Computed values

[r2SCAN on r2SCAN+rVV10 geometries] α-cristobalite SiO2(101) with 2.4 OSiMe3 and 2.4 OH per nm², C atom (in C7H6O; bonded to 3 C) of reacted benzaldehyde (turned into C8H9O (with CH3 from the slab, on Si)), coverage 0.61 per nm² (remark: one of several forms of this termination; other products may be lower): Bader charge of C (ground state) = -0.13 e, Bader charge of C (with the core hole, counting its charge) = -1.22 e, adsorbate's gain of Bader electrons with the core hole (which overstates the charge transfer) = 0.20